Computed values

Ti2Sn3S10 (P-3m1) was studied in HSE06+D3(BJ), where its lowest optical phonon frequency at Γ (imaginary shown as negative) equals 19.62 cm^-1.
Mg2Hg5S7 (R3m) was studied in MACE-MPA-0 (machine-learned potential), where its lowest optical phonon frequency at Γ (imaginary shown as negative) equals 16.80 cm^-1.
InGa6AlN8 (P-42m) was studied in PBEsol, where its lowest optical phonon frequency at Γ (imaginary shown as negative) equals 124.4 cm^-1, its Tr(κL)/3 at room temperature equals 68.75 W/m·K, its κL perpendicular to c at room temperature equals 72.35 W/m·K, its κL,c(300 K) equals 61.55 W/m·K and its Tr(κL)/3 at room temperature with zero isotopic mass variance equals 72.39 W/m·K.
Within MACE-MPA-0 (machine-learned potential), Rb3MoO3F3 (R3) is found to have a lowest optical phonon frequency at Γ (imaginary shown as negative) of 55.15 cm^-1.
CdTl4P4S (R3m) was studied in BEEF-vdW, where its lowest optical phonon frequency at Γ (imaginary shown as negative) equals 23.46 cm^-1.
TiCrSe2 (P-31m) was studied in r2SCAN (remark: doubtful: it relaxed to a cell whose proportions differ from the given one's by over 8%), where its lowest optical phonon frequency at Γ (imaginary shown as negative) equals 83.91 cm^-1.
Within r2SCAN, WPt3 (P63/mmc) is found to have a lowest optical phonon frequency at Γ (imaginary shown as negative) of 70.13 cm^-1.
Co4PtNi (P6/mmm) was studied in PET-OMat-S (machine-learned potential), where its lowest optical phonon frequency at Γ (imaginary shown as negative) equals 81.01 cm^-1.
Within r2SCAN, CdZn5S6 (Pmm2) is found to have a lowest optical phonon frequency at Γ (imaginary shown as negative) of 49.21 cm^-1, a Tr(κL)/3 at room temperature of 14.23 W/m·K and a Tr(κL)/3 at room temperature with zero isotopic mass variance of 15.06 W/m·K.
Within PBEsol, FrScO2 (I-42d) is found to have a lowest optical phonon frequency at Γ (imaginary shown as negative) of 37.49 cm^-1, an ε∞ (isotropic average) of 3.770, an isotropically averaged refractive index n(λ → ∞) of 1.942 and a refractive index difference ne − no of -0.028.
Within HSE06, ω-Nb (P6/mmm) is found to have a lowest optical phonon frequency at Γ (imaginary shown as negative) of -163.7 cm^-1.
Within PBEsol, In2GaAlSb4 (Cm) is found to have a lowest optical phonon frequency at Γ (imaginary shown as negative) of 34.75 cm^-1.
Within HISS, NiAs-type PtSn (P63/mmc) (-0.75% biaxial strain parallel to (0001)) is found to have a lowest optical phonon frequency at Γ (imaginary shown as negative) of 85.47 cm^-1.
Within PET-OMat-S+D3(BJ) (machine-learned potential), In3AlP3Sb (Pmm2) (+3% biaxial strain parallel to (100)) is found to have a lowest optical phonon frequency at Γ (imaginary shown as negative) of 59.16 cm^-1.
Within PET-OMAD-S (machine-learned potential), CsLiTe (P4/nmm) is found to have a lowest optical phonon frequency at Γ (imaginary shown as negative) of 46.07 cm^-1, a Tr(κL)/3 at room temperature of 0.952 W/m·K, a κL perpendicular to c at room temperature of 1.181 W/m·K, a κL,c(300 K) of 0.495 W/m·K and a Tr(κL)/3 at room temperature with zero isotopic mass variance of 0.963 W/m·K.
Within HSE06, BeO (P42/mnm) is found to have a lowest optical phonon frequency at Γ (imaginary shown as negative) of 193.1 cm^-1.
Within HSE06, VGaRu2 (P4/mmm) is found to have a lowest optical phonon frequency at Γ (imaginary shown as negative) of 133.7 cm^-1.
Within PBEsol, Ti6Nb2VZn3 (Cmmm) (-2.4% biaxial strain parallel to (001)) is found to have a lowest optical phonon frequency at Γ (imaginary shown as negative) of 49.32 cm^-1.
Ca2SnTe3 (Immm) ([010] axis strained uniaxially by +1%) was studied in PBEsol, where its lowest optical phonon frequency at Γ (imaginary shown as negative) equals 44.51 cm^-1.
Within r2SCAN, MnF3 (Pm-3m) is found to have a lowest optical phonon frequency at Γ (imaginary shown as negative) of 195.8 cm^-1.
Within PBEsol, SrCuAs (P63/mmc) is found to have a lowest optical phonon frequency at Γ (imaginary shown as negative) of 79.89 cm^-1.
Within r2SCAN, Mg2Zn5STe6 (R3m) is found to have a lowest optical phonon frequency at Γ (imaginary shown as negative) of 21.14 cm^-1.
Within PBEsol, Rb2CdGeSe4 (I-42m) (in the K2CdGeSe4 lattice) is found to have a lowest optical phonon frequency at Γ (imaginary shown as negative) of 53.86 cm^-1, an ε∞ (isotropic average) of 6.054, an isotropically averaged refractive index n(λ → ∞) of 2.460 and a refractive index difference ne − no of 0.343.
Within PBEsol, Ta2Ru2RhCo3 (C2/m) is found to have a lowest optical phonon frequency at Γ (imaginary shown as negative) of 72.04 cm^-1, a λep of 0.383 and an electronic mean free path at room temperature of 5.523 nm.